Computed values

YInAlGaO6 (R3) | SevenNet-l3i5+D3(BJ) (machine-learned potential) | energy of mixing from YInGa2O6 and YInAl2O6 in the R3 structure -0.619 meV/atom